Formula, System, Functional, Remark, Result
the aqueous equilibrium [Sb(OH)4]⁻ + HF ⇌ [SbF(OH)3]⁻ + H2O, -, DLPNO-CCSD(T)/CBS//B3LYP-D4 plus ωB97M-V/SMD solvation with no outer waters, "not checked against measurements, and ωB97M-V/SMD's mean absolute error on binding constants is 8.1 log units", base-10 logarithm of the equilibrium constant at 25 °C 11.1
ligand exchange between [SnF(OH)5]²⁻ and HF in water (yielding [SnF2(OH)4]²⁻ + H2O), -, DLPNO-CCSD(T)/CBS//B3LYP-D4 plus ωB97M-V/SMD solvation with no outer waters, "not checked against measurements, and ωB97M-V/SMD's mean absolute error on binding constants is 8.1 log units", base-10 logarithm of the equilibrium constant at 25 °C 10.2
the aqueous equilibrium [TaO(OH)3(H2O)2] + C2F3O2⁻ + H⁺ ⇌ [Ta(C2F3O2)(OH)4(H2O)] + H2O, "ligand, in any protonation state: trifluoroacetate", ωB97M-V/C-PCM//B3LYP-D4 with no outer waters and a literature proton hydration energy, "not checked against measurements, and ωB97M-V/SMD's mean absolute error on binding constants is 8.1 log units", base-10 logarithm of the equilibrium constant at 25 °C 7.7
the aqueous equilibrium [WO3(OH)]⁻ + HF + H2O ⇌ [WO2F(OH)2(H2O)]⁻, -, ωB97M-V/C-PCM//B3LYP-D4 with no outer waters, "not checked against measurements, and ωB97M-V/SMD's mean absolute error on binding constants is 8.1 log units", base-10 logarithm of the equilibrium constant at 25 °C 8.1
the aqueous equilibrium [SnCl(OH)3(H2O)2] + Cl⁻ + H⁺ ⇌ [SnCl2(OH)2(H2O)2] + H2O, -, DLPNO-CCSD(T)/CBS//B3LYP-D4 plus ωB97M-V/SMD solvation with no outer waters and a literature proton hydration energy, "not checked against measurements, and ωB97M-V/SMD's mean absolute error on binding constants is 8.1 log units", base-10 logarithm of the equilibrium constant at 25 °C 10.1
ligand exchange [TaO(OH)3(H2O)2] + C4H7NO4 → [Ta(C4H5NO4)(OH)3] + 3 H2O in water, "ligand, in any protonation state: iminodiacetate", ωB97M-V/SMD//B3LYP-D4 with no outer waters, "not checked against measurements, and ωB97M-V/SMD's mean absolute error on binding constants is 8.1 log units", base-10 logarithm of the equilibrium constant at 25 °C 14.1; ΔG° of reaction at 25 °C -80.5 kJ/mol
the aqueous equilibrium [Ti(OH)4(H2O)2] + C7H6O3 ⇌ [Ti(C7H4O3)(OH)2(H2O)2] + 2 H2O, "ligand, in any protonation state: salicylate", r2SCAN-D4/SMD//B3LYP-D4 with no outer waters, "not checked against measurements, and ωB97M-V/SMD's mean absolute error on binding constants is 8.1 log units", base-10 logarithm of the equilibrium constant at 25 °C 7.0
the aqueous equilibrium [VO(O2)(OH)(H2O)3] + H2O2 ⇌ [VO(HO2)(O2)(H2O)] + 3 H2O, "ligand, in any protonation state: peroxide", r2SCAN-D4/SMD//B3LYP-D4 with no outer waters, "not checked against measurements, and ωB97M-V/SMD's mean absolute error on binding constants is 8.1 log units", base-10 logarithm of the equilibrium constant at 25 °C 8.9
reaction of [VO(OH)3] with H4SiO4 in water to give [VO(H3SiO4)(OH)2] and H2O, "ligand, in any protonation state: silicate", r2SCAN-D4/SMD//B3LYP-D4 with 12 explicit outer waters, "not checked against measurements, and ωB97M-V/SMD's mean absolute error on binding constants is 1.8 log units", base-10 logarithm of the equilibrium constant at 25 °C 2.0
ligand exchange [WO2(OH)2(H2O)2] + C6H5NO2 → [WO2(C6H4NO2)(OH)(H2O)] + 2 H2O in water, "ligand, in any protonation state: picolinate", LC-ωPBE-D3(BJ)/SMD//B3LYP-D4 with no outer waters, "not checked against measurements, and ωB97M-V/SMD's mean absolute error on binding constants is 8.1 log units", base-10 logarithm of the equilibrium constant at 25 °C 6.9
ligand exchange [Hf(C2H3O2)(OH)3(H2O)3] + C2H4O2 → [Hf(C2H3O2)2(OH)2(H2O)2] + 2 H2O in water, "ligand, in any protonation state: acetate", PBE0-D3(BJ)/SMD//B3LYP-D4 with 12 explicit outer waters, "not checked against measurements, and ωB97M-V/SMD's mean absolute error on binding constants is 1.8 log units", base-10 logarithm of the equilibrium constant at 25 °C 3.9
the aqueous equilibrium [TeOF(OH)4]⁻ + HF ⇌ [TeOF2(OH)3]⁻ + H2O, -, ωB97M-V/SMD//B3LYP-D4 with 12 explicit outer waters plus a DLPNO-CCSD(T) correction found without them, "not checked against measurements, and ωB97M-V/SMD's mean absolute error on binding constants is 1.8 log units", base-10 logarithm of the equilibrium constant at 25 °C -1.0
ligand exchange [NbO(OH)3(H2O)2] + C2H2O4 → [NbO(C2O4)(OH)(H2O)2] + 2 H2O in water, "ligand, in any protonation state: oxalate", ωB97M-V/C-PCM//B3LYP-D4 with no outer waters, "not checked against measurements, and ωB97M-V/SMD's mean absolute error on binding constants is 8.1 log units", base-10 logarithm of the equilibrium constant at 25 °C 6.7
the aqueous equilibrium [VO2(H2O)4]⁺ + H3PO4 ⇌ [VO2(H3PO4)(H2O)3]⁺ + H2O, "ligand, in any protonation state: phosphate", PBE0-D3(BJ)/SMD//B3LYP-D4 with 12 explicit outer waters, "not checked against measurements, and ωB97M-V/SMD's mean absolute error on binding constants is 1.8 log units; a species often fell apart among outer waters", base-10 logarithm of the equilibrium constant at 25 °C -2.9
aqueous equilibrium [Sb(OH)4]⁻ + C4H6O6 ⇌ [Sb(C4H3O6)(OH)(H2O)]⁻ + 2 H2O, "ligand, in any protonation state: L-tartrate", PBE0-D3(BJ)/SMD//B3LYP-D4 with 12 explicit outer waters, "not checked against measurements, and ωB97M-V/SMD's mean absolute error on binding constants is 1.8 log units", base-10 logarithm of the equilibrium constant at 25 °C 14.8
[MoO3(C2H3O2)(OH)]²⁻(aq) + C2H4O2(aq) ⇌ [MoO3(C2H3O2)2(H2O)]²⁻(aq), "ligand, in any protonation state: acetate", ωB97M-V/SMD//B3LYP-D4 with 12 explicit outer waters plus a DLPNO-CCSD(T) correction found without them, "not checked against measurements, and ωB97M-V/SMD's mean absolute error on binding constants is 1.8 log units; a species often fell apart among outer waters", base-10 logarithm of the equilibrium constant at 25 °C 4.4
aqueous equilibrium [NbO(OH)4(H2O)]⁻ + H3PO4 ⇌ [NbO(HPO4)(OH)2(H2O)]⁻ + 2 H2O, "ligand, in any protonation state: phosphate", r2SCAN-D4/SMD//B3LYP-D4 with no outer waters, "not checked against measurements, and ωB97M-V/SMD's mean absolute error on binding constants is 8.1 log units", base-10 logarithm of the equilibrium constant at 25 °C 13.7
ligand exchange between [WO2(C2H3O2)(OH)3]²⁻ and C2H4O2 in water (yielding [WO2(C2H3O2)2(OH)2]²⁻ + H2O), "ligand, in any protonation state: acetate", ωB97M-V/SMD//B3LYP-D4 with no outer waters, "not checked against measurements, and ωB97M-V/SMD's mean absolute error on binding constants is 8.1 log units", base-10 logarithm of the equilibrium constant at 25 °C 3.7; ΔG° of reaction at 25 °C -20.9 kJ/mol
the aqueous equilibrium [Sb(OH)4]⁻ + C6H6O2 ⇌ [Sb(C6H4O2)(OH)2]⁻ + 2 H2O, "ligand, in any protonation state: catecholate", r2SCAN-D4/SMD//B3LYP-D4 with 12 explicit outer waters, "not checked against measurements, and ωB97M-V/SMD's mean absolute error on binding constants is 1.8 log units", base-10 logarithm of the equilibrium constant at 25 °C 8.9
the aqueous equilibrium [TeO(OH)5]⁻ + C2H4O2 ⇌ [TeO(C2H3O2)(OH)4]⁻ + H2O, "ligand, in any protonation state: acetate", r2SCAN-D4/SMD//B3LYP-D4 with no outer waters, "not checked against measurements, and ωB97M-V/SMD's mean absolute error on binding constants is 8.1 log units", base-10 logarithm of the equilibrium constant at 25 °C 0.1
[VOF2(HF)(H2O)2]⁺(aq) + HF(aq) ⇌ [VOF2(HF)2(H2O)]⁺(aq) + H2O, -, r2SCAN-D4/SMD//B3LYP-D4 with no outer waters, "not checked against measurements, and ωB97M-V/SMD's mean absolute error on binding constants is 8.1 log units", base-10 logarithm of the equilibrium constant at 25 °C -10.5
reaction of [MoO2(OH)2(H2O)] with H2O2 in water to give [MoO2(O2)(H2O)2] and H2O, "ligand, in any protonation state: peroxide", ωB97M-V/C-PCM//B3LYP-D4 with no outer waters, "not checked against measurements, and ωB97M-V/SMD's mean absolute error on binding constants is 8.1 log units", base-10 logarithm of the equilibrium constant at 25 °C -0.7
reaction of [MoO2(OH)2(H2O)] with C2H5NO2 in water to give [MoO2(C2H4NO2)(OH)(H2O)] and H2O, "ligand, in any protonation state: acetohydroxamate", PBE0-D3(BJ)/SMD//B3LYP-D4 with no outer waters, "not checked against measurements, and ωB97M-V/SMD's mean absolute error on binding constants is 8.1 log units", base-10 logarithm of the equilibrium constant at 25 °C 6.1
the aqueous equilibrium [TiO(H2O)5]²⁺ + NH2OH ⇌ [Ti(NH2O)(OH)(H2O)4]²⁺ + H2O, "ligand, in any protonation state: hydroxylamine", ωB97M-V/SMD//B3LYP-D4 with 12 explicit outer waters, "not checked against measurements, and ωB97M-V/SMD's mean absolute error on binding constants is 1.8 log units", base-10 logarithm of the equilibrium constant at 25 °C 6.4; ΔG° of reaction at 25 °C -36.6 kJ/mol